SnSSe/PtSe2 heterobilayer (SnSSe on top, Se-Sn-S from the bottom) with the top layer slid 5/6 of the long cell diagonal from AbC CbA stacking, site labels read bottom to top with capitals for anions, layers strained to one common lattice, AbC AcB stacking at 1/3 by r²SCAN+rVV10 (remark: not checked against measurements) => ΔE vs. AbC AcB stacking 42.08 meV per unit cell, vertical separation between the closest atomic planes of neighboring layers 3.508 Å, dipole potential step (upper vacuum relative to lower vacuum) -245.6 mV
the reaction IrCp(CO)2(g) + 11/4 O3(g) → Ir(s) + 3/4 CpH(g) + 5/4 CO2(g) + 2 CO(g) + 11/4 O2(g) + 1/4 H2O(g) by ωB97M-V with measured sublimation enthalpies (remark: this method missed its lab check) => enthalpy change of the reaction at 298 K -10.43 eV
AlI3 adsorbed on Al-terminated D023-ZrAl3(110) by optB88-vdW//rev-vdW-DF2 (remark: the same calculation in rev-vdW-DF2 missed its lab check; some starts fell apart, so it may be short-lived) => adsorption energy E_ads (negative = bound) -2.51 eV, formation energy (reference species: Al(s), HI(g), H2(g)) -5.46 eV
cristobalite-like germanium(IV) selenide [I-42d], Ge-site Co (Co_Ge), best-case growth conditions for incorporation, μ_Co = -0.5 eV and μ_Ge = -0.27 eV with the elemental standard states as zero by r²SCAN+rVV10 with HSE06 band edges (remark: an unsure finite-size correction; not checked against measurements) => charge-state -4 formation energy (EF at the VB maximum) 9.62 eV, charge-state -5 formation energy (EF at the VB maximum) 11.80 eV
amorphous La2Hf2O7 with one added Ru atom, charge state +3, EF at midgap, averaged over the lowest-energy site of each cell by DD-PBE0 on r²SCAN geometries (remark: not checked against measurements; a learned potential made the glass; the glass settled further in some cells) => insertion energy relative to an isolated Ru atom -2.70 eV
Al interface diffusion at the Cu(111) ∥ W(110) CSL interface, 10:8 coincidence cell, rotation angle 5.3°, W strained by -0.3% and -2.3% by RPBE (remark: the same calculation in r2SCAN missed its lab check; an idealized interface) => activation energy for diffusion along [-101] (including any defect formation energy) 1.68 eV, activation energy for diffusion along [1-21] (including any defect formation energy) 1.63 eV, activation energy difference relative to bulk diffusion, along the easiest direction -0.01 eV, lowest grain-boundary diffusion activation energy relative to bulk, including the segregation energy -0.23 eV
Pt at an Mo site in a-Mo2C, mean value over the sites sampled by RPBE on r²SCAN geometries (remark: not checked against measurements; a learned potential made the glass; sites were chosen for an easy hop of the host's atom) => migration barrier into a neighboring Mo vacancy 0.69 eV
monoclinic (P21/c) HfO2 with Gd on 6.25% of the cation sites and compensating vacancies on 1.56% of the O sites, clamped to the polar phase's (001) plane at 0% biaxial strain, in its own lowest orientation, one quasi-random Hf30Gd2O63 cell by HSE06 on r²SCAN+rVV10 geometries (remark: not checked against measurements; 4f levels left out) => HOMO energy relative to the polar Pca2_1 film, anion-aligned -0.05 eV, conduction band minimum relative to that of the polar Pca21 film (aligned at the anions) 0.50 eV
gas-phase ion-pair formation e⁻ + HfI(NMe2)3 → HfI(NMe2)2⁻ + NMe2⁺ (rearranged) + e⁻ by ωB97M-V//ωB97X-D3(BJ) (remark: not checked against measurements) => thermochemical threshold at 0 K 9.52 eV
Y- and P-codoped o-HfO2 (Pca2₁), Y at 3.12% and P at 3.12% of the cation sublattice, zero stress, single Hf30YPO64 SQS, single domain, axis 1 ∥ long axis, axis 3 ∥ P (fluorite reference) by DFT (PBEsol) (remark: not checked against measurements) => piezoelectric charge constant d33 -1.3 pm/V, piezoelectric charge constant d31 -3.5 pm/V, piezoelectric charge constant d32 -2.1 pm/V, piezoelectric charge constant d15 -2.4 pm/V, piezoelectric charge constant d24 8.2 pm/V, effective d33,f of a film clamped by its substrate, along c -3.22 pm/V
a shorted capacitor of polar (Pca21) Hf0.5Zr0.5O2 (001) on Ti-ended TiN(111) and under Ta(110), 8 cation planes thick, ordered alloy, rock-salt TiN and bcc Ta strained to fit the film, abrupt single-domain model, polarization counted from cubic fluorite, polarized away from the top interface by LDA on r²SCAN+rVV10 geometries (remark: the same calculation in HSE06 missed its lab check; the film became distorted at an interface) => electron SBH at the interface on the tail side of the polarization vector 0.85 eV, electron Schottky barrier height with polarization pointing toward the interface 0.30 eV, hole barrier Φh at the interface with negative bound polarization charge 3.11 eV, hole Schottky barrier height with polarization pointing toward the interface 3.65 eV
3C-carborundum, B–B complex (B_Si–B_Si), 3C polytype, charge -1, Cs symmetry, local vibrational mode: the 2nd highest of 4, mostly of atoms other than the defect's B and B, in a phonon gap by DFT (r2SCAN) => squared amplitude of the normalized mass-weighted eigenvector on a C atom 1.67 Å from the defect B 0.47, fraction of the mode's kinetic energy on a C atom 1.66 Å from the defect's B atom (larger fraction of 2 such atoms) 0.07, mode kinetic energy fraction on the defect B with the shorter nearest-neighbor B–C distance 0.06, kinetic energy fraction of the mode localized on the smaller contributor of the 2 C neighbors at 1.66 Å from the defect B 0.04, fraction of the mode's kinetic energy on a C atom 1.76 Å from the defect's B atom (larger fraction of 2 such atoms) 0.03, kinetic energy fraction of the mode localized on the smaller contributor of the 2 C neighbors at 1.76 Å from the defect B 0.03
O1 Zn1, Tc at the Zn position, spin magnetic moments of 3 and 4 μB in charge states +2 and +1, respectively, metastable in charge state +2 by HISS (remark: the carrier changes its orbital on the way; such barriers missed their lab check, and real ones can be far lower) => classical activation energy for electron capture at charge +2, from the CC diagram 0.00 eV, activation barrier for capture of an electron at charge +2, Marcus model 0.00 eV, ΔEb for h⁺ capture (Marcus), initial charge state +1 0.13 eV
amorphous InGaZnO_x (In/Ga/Zn molar ratio 2/3/1), O atom (bonded to 2 In and 1 Ga; 3.73 Å from the defect) at an O vacancy (charge 0; the missing O was bonded to 3 In; nearest metals In at 1.8 Å, In at 2.0 Å, In at 2.5 Å, Zn at 3.4 Å and Ga at 3.5 Å) by DFT (r2SCAN) (remark: such values missed their lab check; a learned potential made the glass; the sign means little, as η is near 1) => ¹⁷O C_Q -4.02 MHz, EFG asymmetry parameter η 0.98
elementary step Co(CH2CHCH2)(CO)3* → Co(CH2CHCH)(CO)3* + H* on CoSi(100) (Co/Si termination, Cl precoverage 6.4 nm⁻²), simulation cell of 1.56 nm² in the surface plane by r²SCAN+rVV10//rev-vdW-DF2 (remark: the same calculation in rev-vdW-DF2 missed its lab check on clean surfaces' barriers; the barrier may be too high, as the path starts above the reactants' lowest state; the surface itself rearranges; the layer rearranges into a higher form than its reference, and a lower one may exist; any barrier to entering the layer is left out; the slab's lower magnetic state isn't used) => transition-state energy referenced to the vapour-phase reactant -0.06 eV
O vacancy near the Al2O3/cation-terminated In0.5Ga0.5As(001) interface, 2.0 Å into the amorphous Al2O3 from interface 1, the upper cation-terminated (001) face of In0.5Ga0.5As against Al2O3, total charge 0, reaction: the O vacancy + H2 → 2 H on its cations by DFT (r2SCAN) (remark: one path at one site in one model; not checked against measurements) => forward reaction barrier 0.66 eV, backward barrier 1.79 eV, reaction energy, ΔE -1.13 eV
CuCl(s) [F-43m], etch reaction CuCl(s) + 2 SMe2(g) → CuCl(SMe2)2(g) by RPBE//r²SCAN+rVV10 (remark: only r2SCAN+rVV10 has a lab check's verdict) => overall reaction energy per atom removed -0.43 eV
bixbyite indium sesquioxide [Ia-3], In-site Be (Be_In), charge 0, spin 1/2, on the In site with 6 O at a mean 2.19 Å, about C1 symmetry, nucleus: In with 6 O at 2.18 to 2.20 Å, 3.7 Å from the atom with the most spin by r²SCAN on HSE06 geometries (remark: a lower, rearranged state exists) => CQ(¹¹⁵In) 142 MHz, atomic spin population (Voronoi partitioning) -0.002 electrons
bare Ge(100) in the p(2×2) buckled-dimer reconstruction, Al atom (in C4H10Al; bonded to 2 C, and to Ge of the surface) of reacted AlEt3 (split into C4H10Al (on Ge) and C2H5 (on Ge)), surface coverage 0.78 nm⁻² by PBEsol ΔSCF on r²SCAN+rVV10 geometries (remark: not checked against measurements; other products may be lower) => binding-energy shift of the Al 2p3/2 photoelectron peak relative to the Al site with 3 Al–C bonds in the gas-phase AlEt3 precursor -1.17 eV
P dopant at the fcc-Cu Σ27[1-10](115) STGB, one solute per 1.00 nm² of boundary area by DFT (r2SCAN) (remark: not checked against measurements) => segregation energy to the free surface, referenced to a substitutional solute in bulk Cu, most favourable site on either fracture surface (negative favours segregation) -1.34 eV
perovskite SrHfO3 with 1 Sc for Hf and 1 F for O in 8 formula units, lowest arrangement found, stress-free, space group P1, pseudocubic axes a ≤ b ≤ c by DFT (LDA) (remark: the same calculation in r2SCAN+rVV10 missed its lab check) => soft-mode frequency (E ∥ b) 238 cm-1, soft-mode dielectric strength normalised to the sum over all polar phonons (E ∥ b) 0.18, Δε_soft/ε_ion along c 0.10
a free-standing (-111) film of 6 cation layers cut from monoclinic (P21/c) ZrO2, with 2 H2O taken up on each face, doped with 1 Ti for Zr per 44 Å² cell, dopants in the outermost cation layer by r²SCAN+rVV10 (remark: not checked against measurements) => energy of solution of rutile TiO2 with formation of monoclinic ZrO2 0.202 eV per Ti
bixbyite yttrium(III) oxide, Ca–F complex (Ca_Y–F_O), charge -1, spin 1/2, on the Y site with 6 O at a mean 2.28 Å, about C1 symmetry, nucleus: F with 1 Ca at 2.30 Å and 3 Y at 2.34 to 2.42 Å, part of the defect, 2.34 Å from the atom with the most spin by r²SCAN on HSE06 geometries (remark: in a test radical the isotropic part was over 25% off the all-electron value) => Fermi contact hyperfine constant for ¹⁹F 208 MHz, axial component b of the fluorine-19 hyperfine interaction (A∥ = a_iso + 2b) 33.0 MHz
1.4×10²¹ cm⁻³ Se-doped GaAlAs2 (P-4m2 host, As-site dopant fraction 6.25%), periodically doped ordered alloy, neutral impurities, r2SCAN cell parameters from before doping by DFT (r2SCAN) (remark: not checked against measurements; rough, as the carriers share unlike valleys) => mean normal strain (εxx + εyy + εzz)/3 on freeing the cell 0.205 %, relative change in lattice parameter c on relaxing the cell 0.292 %, strain ⊥ c expected on cell optimisation 0.162 %, solute lattice expansion coefficient (linear strain per solute number density) 1.50 Å3, theoretical Eg(strained) − Eg(unstrained) for the dopant-induced lattice strain alone -0.022 eV
gaseous Al(OAc), name: (acetato)aluminium by binary-encounter-Bethe (BEB) theory on G0W0 levels//ωB97X-D3(BJ) (remark: not checked against measurements) => total ionisation cross section σ_ion for 70 eV electrons 10.8 Å², total ionisation cross section σ_ion for 100 eV electrons 10.6 Å², total ionisation cross section σ_ion for 200 eV electrons 8.51 Å², total ionisation cross section σ_ion for 500 eV electrons 5.07 Å², total ionisation cross section σ_ion for 1000 eV electrons 3.10 Å²
Si vacancy near the interface of a HfO2/SiO2 stack on Si(001), 4.4 Å inside the Si from Si/SiO2 interface 1 (top (001) face of Si), site with 4 bonds to Si by TASK (remark: one site in one model; a nearby site is lower; a lower state of another sort isn't counted; a broken-symmetry spin state; the same calculation in HSE06 missed its lab check) => defect level (0/-1) above EV of silicon 0.49 eV
magnesium monoxide (MgO), Al–H complex (Al_Mg–H_i), charge 0, Cs symmetry, local vibrational mode: the 2nd highest of 4 by DFT (r2SCAN) => harmonic vibrational frequency 1738 cm-1, harmonic mode frequency ω (78-site supercell, Brillouin zone sampled at one point) 1737 cm-1, harmonic LVM frequency ω after D-for-H substitution at the defect 1249 cm-1
orthorhombic rhodium monosilicide (RhSi) [Pnma], Ge diffusion by exchange with a vacancy, Si-substitutional, in a pair with V_Si, axes chosen so that c > a > b by DFT (r2SCAN) (remark: this method missed its lab check) => Ea for diffusion at constant cv 0.98 eV
bare InAs(111)B-(2×2), reaction As2(g) → As2* (adsorption of a growth species), 1.92 nm² slab cell by r²SCAN+rVV10 (remark: not checked against measurements; a bond of the slab itself opens) => energy of the adsorbed system relative to the separated surface and adsorbate -0.90 eV
a-Ga-Zn-O (cation ratio Ga:Zn = 1:5), O atom (bonded to 4 Zn at 1.93 to 2.00 Å), defect-free, melt-quenched sample 5 by LAK on r²SCAN geometries (remark: such values missed their lab check; a learned potential made the glass) => ¹⁷O C_Q -1.74 MHz
aqueous PAA/HF oxidation of the edge SiHF-Si bond on an H-terminated Si10 cage representing Si(100), +3 explicit H2O, [preassociated etchant] = 1 M, stepwise oxidation by ωB97M-V/C-PCM//B3LYP-D4 (remark: this method missed its lab check; the change with temperature is unreliable) => lg(k/s⁻¹) per bond from Eyring theory at 80 °C and c(preassociated etchant) = 1 mol/L -1.2
lanthanum-doped HfO2 in the polar Pca2_1 phase, La on 6.25% of cation sites with compensating V_O on 1.56% of O sites, (001)-oriented film at -3% biaxial strain, single Hf30La2O63 special quasirandom structure, lowest unconstrained polarization-switching path found for 32 formula units by r²SCAN+rVV10 (remark: not checked against measurements; the path passes a structure below both polar states) => transition-state energy for polarization switching, relative to the initial polar state 26.8 meV per formula unit